Computed values

monoclinic ZrO2 in P21/c, Hf on Zr's site next to Si on Zr's site, charge 0 | r²SCAN (remark: such values missed their lab check) | initial-state ΔBE(O 1s) vs. defect-free crystal (single atom at r = 0.8 Å from defect center) 0.52 eV | initial-state ΔBE(O 1s) vs. defect-free crystal (single atom at r = 1.8 Å from defect center) -0.65 eV | initial-state ΔBE(O 1s) vs. defect-free crystal (single atom at r = 2.5 Å from defect center) 0.43 eV | initial-state ΔBE(O 1s) vs. defect-free crystal (single atom at r = 2.6 Å from defect center) -0.07 eV | initial-state ΔBE(O 1s) vs. defect-free crystal (single atom at r = 2.7 Å from defect center) -0.01 eV | initial-state ΔBE(O 1s) vs. defect-free crystal (single atom at r = 2.8 Å from defect center) 0.44 eV
AlAs (F-43m) at a substitutional Zn doping level of 3.4×10²⁰ cm⁻³ (Al-site dopant fraction x = 1.56%), periodic array of neutral dopants, at the undoped r2SCAN lattice, no spin-orbit coupling | LAK on r²SCAN geometries (remark: not checked against measurements) | number of valence-band holes per acceptor 1
TiTaN2 in No. 141, one F atom captured by the N monovacancy, F next to 3 Ta and 3 Ti and 12 N, including the vacancy's formation, F taken from HF with release of H2, removed N referred to the pure element | PBEsol on rescaled r²SCAN geometries (remark: not checked against measurements; the real crystal is probably full of vacancies, unlike this ideal one) | dissolution energy neglecting zero-point vibrations 3.03 eV | E_sol incl. r2SCAN ZPE 2.96 eV
monoclinic HfO2 in P21/c, Ta on Hf's site next to interstitial H, net spin 1 μB at charge +1 and 0 μB at charge 0, in a metastable form at charge +1 | DD-r²SCAN (remark: one charge is never the lowest (negative U); a lower electronic state was found; such values missed their lab check) | energy released on relaxing charge state +1 from the equilibrium geometry of charge state 0 to its own 2.29 eV | energy released on relaxing charge state 0 from the equilibrium geometry of charge state +1 to its own 3.45 eV